DFT results

r²SCAN+D3(BJ) gives orthorhombic B2NSb (Amm2, no. 38) (in the B2NAs lattice) a mean distance to the nearest neighbour of 1.586 Å and a mean distance from the Sb site to its 3 nearest neighbours of 1.946 Å.
DFT (PBE) gives cubic MgZnGa4O8 (F-43m, no. 216) (in the MgZnAl4O8 lattice) a mean distance to the nearest neighbour of 1.926 Å and a mean distance from the Ga site to its 6 nearest neighbours of 1.964 Å.
DFT (PBEsol) predicts that CdSe (F-43m) (on the lattice of CdS) has a mean distance to the nearest neighbour of 2.523 Å and a mean distance from the Se site to its 4 nearest neighbours of 2.523 Å.
DFT (PBE) predicts that ZrTi3Si4 (Pm) (+2.25% shear strain between [001] and [010]) has a mean distance to the nearest neighbour of 2.506 Å, a shortest distance from Zr to its first shell of neighbours of 2.638 Å and a longest distance from Zr to its first shell of neighbours of 2.872 Å.
DFT (PBEsol) predicts that rhombohedral Pb5SeTe4 (R-3m, no. 166) (-4.5% [11-20] uniaxial strain, lateral dimensions fixed) has a mean distance to the nearest neighbour of 3.100 Å, a shortest distance from Pb to its first shell of neighbours of 3.002 Å and a longest distance from Pb to its first shell of neighbours of 3.214 Å.
DFT (PBE) gives monoclinic MgZn5O6 (Cm, no. 8) (+2.4% [100] uniaxial strain, lateral dimensions fixed) a mean distance to the nearest neighbour of 2.011 Å, a shortest distance from Mg to its first shell of neighbours of 1.996 Å and a longest distance from Mg to its first shell of neighbours of 2.012 Å.
DFT (PBE) gives orthorhombic Ba3Ti2SnO9 (Cmmm, no. 65) (-3% biaxial strain parallel to (001), zero out-of-plane strain) a mean distance to the nearest neighbour of 2.128 Å, a shortest distance from Ti to its first shell of neighbours of 1.930 Å and a longest distance from Ti to its first shell of neighbours of 2.044 Å.
DFT (PBEsol) gives an isolated sheet of cobalt chloride (uniaxially strained by -1.5% along a shortest lattice vector) a mean distance to the nearest neighbour of 2.377 Å, a height between the outermost atoms of 2.671 Å, a shortest distance from Co to its first shell of neighbours of 2.377 Å, a longest distance from Co to its first shell of neighbours of 2.394 Å and a transverse strain in the plane of 1.187 %.
PBE+D3(BJ) predicts that monoclinic SnGeS4 (P2/m, no. 10) (+4.5% shear, axes [010] and [001]) has a mean distance to the nearest neighbour of 2.442 Å, a shortest distance from Sn to its first shell of neighbours of 2.524 Å and a longest distance from Sn to its first shell of neighbours of 2.587 Å.
DFT (PBE) predicts that rhombohedral Ta2Nb3C5 (R-3m, no. 166) (in the Ta2Nb3N5 lattice) has a mean distance to the nearest neighbour of 2.205 Å and a mean distance from the C site to its 6 nearest neighbours of 2.210 Å.
DFT (PBEsol) gives hexagonal LaMn2Ag3 (P6/mmm, no. 191) (in the LaMn2Ni3 lattice) a mean distance to the nearest neighbour of 2.530 Å and a mean distance from the Ag site to its 8 nearest neighbours of 2.498 Å.
DFT (PBE) predicts that orthorhombic Tl4AgInH8 (Cmmm, no. 65) (in the Cs4AgInH8 lattice) has a mean distance to the nearest neighbour of 2.089 Å and a mean distance from the Tl site to its 8 nearest neighbours of 3.277 Å.
DFT (PBE) gives an isolated sheet of GST124 (uniaxially strained by -1% along a shortest lattice vector) a mean distance to the nearest neighbour of 3.000 Å, a height between the outermost atoms of 10.91 Å, a shortest distance from Ge to its first shell of neighbours of 3.000 Å, a longest distance from Ge to its first shell of neighbours of 3.007 Å and a transverse strain in the plane of 0.189 %.
DFT (PBEsol) predicts that an isolated sheet of iridium oxide has a mean distance to the nearest neighbour of 2.006 Å, a height between the outermost atoms of 1.787 Å, a lattice constant a of 3.112 Å and a mean distance from the Ir site to its 6 nearest neighbours of 2.006 Å.
DFT (PBEsol) gives rhombohedral Ta2MoVC4 (R-3m, no. 166) (+1.5% biaxial strain parallel to (0001), zero out-of-plane strain) a mean distance to the nearest neighbour of 2.184 Å, a shortest distance from C to its first shell of neighbours of 2.152 Å and a longest distance from C to its first shell of neighbours of 2.222 Å.
DFT (r2SCAN) predicts that a sheet of PdBr2 has a mean distance to the nearest neighbour of 2.638 Å, a height between the outermost atoms of 2.967 Å, a lattice constant a of 3.778 Å and a mean distance from the Pd site to its 6 nearest neighbours of 2.638 Å.